First-principles data

r2SCAN+rVV10 run on film of MgNb2O6(100) [Pbcn] on Ba3MgNb2O9(0001) [P-3m1] finished: work of separation = 2.36 J/m², shortest distance across = 2.00 Å, interface dipole = 0.69 eV
r2SCAN+rVV10 run on Co(0001) coating on AlF3(11−20) (rhombohedral trifluoride type) (remark: this method failed a lab check: a work of adhesion's change between two substrates) finished: work of separation = 0.29 J/m², work of adhesion (at most twice the metal's surface energy) = 0.29 J/m², contact angle = 153 degrees